compound  space group  system  method  result
trigonal CNNbV  P3m1, No. 156  -  DFT (PBEsol)  average volume per atom 9.8 Å³/atom
trigonal Co2Ir  P-3m1, No. 164  ε_biax = +1.6% in the (0001) plane, all other strains zero  DFT (PBEsol)  D(E) averaged from about 0.2 eV below to about 0.2 eV above EF 1.004 states/eV per atom; spin polarization ratio near the Fermi energy -21.45 %; largest on-site spin moment 1.681 μB; ΔE vs. the undeformed cell 12.43 meV atom⁻¹; average in-plane normal stress (+ tensile, − compressive) 10.14 GPa
rhombohedral ClMg2N  R-3m, No. 166  [11-20], [1-100] shear strain component = +3%  DFT-LDA  calculated band gap Eg 2.09 eV
tetragonal Te8VZr  P422, No. 89  -  PET-OMat-S (machine-learned potential)  average volume per atom 30.9 Å³/atom